AlZnY [P6_3/mmc]; r²SCAN (remark: metallic, and in good metals electrons carry most of the heat); Pugh's ductility index (B/G) 1.26; longitudinal wave speed c_L 5.67 km s⁻¹; shear wave velocity 3.52 km s⁻¹; average sound velocity 3.88 km s⁻¹; θ_Debye 421 K; κ_L,min 0.94 W m-1 K-1
Ti2ScSe4 [C2/m]; r²SCAN; incompressibility 67 GPa
InPd2Hf2Sb [I-42d]; r²SCAN; shear modulus of elasticity 60.1 GPa; Young's modulus E 157 GPa; Poisson coefficient 0.30; theoretical density 10.6 g cm⁻³; K 131 GPa; A^U 0.16
ZrCrB4 [Pbam]; r²SCAN; (ρλ)_max (worst transport axis) 35.7 ×10⁻¹⁶ Ω m²
Sm3FeO6 [Cmc21]; HSE06 (remark: 4f levels left out); calculated E_g^dir 4.60 eV
Ra2MnCmO6 [Fm-3m]; r2SCAN+U; magnitude of m_s(Mn) with SOC 2.91 Bohr magnetons; Cm spin moment magnitude (with SOC) 5.46 Bohr magnetons; spin contribution to the total magnetic moment with SOC 8.82 μB per formula unit
LaCa2BaTe4 [P2/m]; r2SCAN+rVV10; density of electronic states at ε_F 0.32 per eV per atom
SnFe5 [Cmmm]; r²SCAN; imaginary part of the interband dielectric function at 3 eV 11; imaginary part of the interband dielectric function at 5 eV 6.2
SrNi2Sn [P63/mmc]; r²SCAN; perceptual lightness L* 74; CIELAB a* -8; b* 2; C* (CIELAB color) 8
YCu9Sn2 [P4/mbm]; r²SCAN; V_zz(Y) -3.16 ×10²¹ V/m²; η_Q(Y) 0.00; V_zz(Sn) -7.72 ×10²¹ V/m²; η_Q(Sn) 0.44
CrWV2 [P4/mmm]; r²SCAN; 3d-projected electron count per V site in the occupied bands 3.9; occupied V 3d band centre relative to E_F -1.59 eV; 5d-projected electron count per W site in the occupied bands 5.1; occupied W 5d band centre relative to E_F -2.27 eV; 3d-projected electron count per Cr site in the occupied bands 5.2; occupied Cr 3d band centre relative to E_F -1.60 eV
Fr2HfS3 [Cmcm]; r2SCAN+rVV10; mean Bader charge on francium atoms 0.82 e; mean Bader charge on hafnium atoms 2.16 e; mean Bader charge on sulfur atoms -1.27 e